Formula  Space group  Functional  Remark  Directional harmonic mean hole mass ⟨1/m_h*⟩⁻¹ [m_e]
Li₄OI₂  I4/mmm  r²SCAN+D3(BJ)-ATM  doubtful  1.117